Simulation summary

Task: estimate the PBE0-D3(BJ)//ωB97X-D3(BJ) result for the InBrI⁻ + Br dissociation channel of electron attachment to an isolated InBr2I molecule (remark: not checked against measurements).
Answer: 0 K thermochemical threshold energy -0.11 eV

Q: What does CCSD(T)//ωB97X-D3(BJ) give for the gas-phase dissociative ionization e⁻ + In(vinyl)2 → In(vinyl)⁺ + C2H3 + 2 e⁻ (remark: not checked against measurements)?
A: The 0 K thermochemical threshold energy is 8.91 eV.